DFT results

compound; symmetry; case; functional; remark; result
orthorhombic Ni1 Pt1 Si2 Ti2; Pmn2_1; -; DFT-LDA; -; DOS near EF (about ±0.4 eV) 0.503 states/eV per atom
orthorhombic ordered Rb0.5Na0.5LiO; Pmn2_1; -; r2SCAN meta-GGA; doubtful: it includes the strain energy of another functional's geometry; energy of mixing ΔE_mix (reference states: RbLiO and NaLiO, both in space group Pnma) 62.05 meV per atom
trigonal Cd1 Pb1 Se1 Te1; P3m1; -; HSEsol; -; calculated energy gap 1.13 eV
cubic Co1 Mo1 Si1(110); F-43m; 9.8 Å thick film; r2SCAN meta-GGA; -; net magnetic moment μ 0.04 μ_B/atom